Computed values

According to HSE06, the Zr–vacancy complex (Zr$_{La}$–V$_{O}$) in A-type La$_2$O$_3$ (charge +2, spin 1/2, on the O site with 4 La at a mean 2.39 Å, about C3v symmetry, nucleus: La with 7 O at 2.37 to 2.72 Å, 3.92 Å from the atom with the most spin, mean of 3 alike) (remark: hardly checked against measurements for such a metal; the orbital term is left out, and may be large; the isotropic part lacks core polarization) has a principal ¹³⁹La hyperfine value (smallest in size) of 17.2 MHz, a principal ¹³⁹La hyperfine value (middle in size) of 17.4 MHz and a principal ¹³⁹La hyperfine value (largest in size) of 18.3 MHz.
At the HSE06 level, the La–Sc complex (La$_{Hf}$–Sc$_{Hf}$) in ordered Hf$_{0.5}$Zr$_{0.5}$O$_2$ (space group Pc) (polar orthorhombic phase, Hf and Zr in alternate (001) planes, charge -1, spin 1/2, about C1 symmetry, nucleus: La with 8 O at 2.30 to 2.94 Å, part of the defect, 2.31 Å from the atom with the most spin) (remark: this charge is never the stable one; the isotropic part lacks core polarization) shows a principal ¹³⁹La hyperfine value (smallest in size) of 86.2 MHz, a principal ¹³⁹La hyperfine value (middle in size) of 86.9 MHz and a principal ¹³⁹La hyperfine value (largest in size) of 225 MHz.
According to HSE06, the La–W complex (La$_{Hf}$–W$_{Hf}$) in monoclinic HfO$_2$ (space group P2$_1$/c) (charge +2, spin 1/2, about C1 symmetry, nucleus: La with 7 O at 2.30 to 2.42 Å, part of the defect, 4.38 Å from the atom with the most spin) (remark: the isotropic part lacks core polarization) has a principal ¹³⁹La hyperfine value (smallest in size) of 76.6 MHz, a principal ¹³⁹La hyperfine value (middle in size) of 77.3 MHz and a principal ¹³⁹La hyperfine value (largest in size) of 184 MHz.